PBEsol on r2SCAN+rVV10 geometries run on slab model of the antipolar orthorhombic Pbca Hf0.5Zr0.5O2 (001) surface (free-standing, 6 cation layers), indices in the a, b, c = 10.0, 5.2, 5.1 Å setting, Hf/Zr alternating plane by plane, after adsorption of 2 H2O per side per 53 Å² cell (remark: the same calculation in r2SCAN+rVV10 missed its lab check; the bare film is only metastable) finished: energy change from the bare film (per H2O taken up, negative if favorable) = -2.162 eV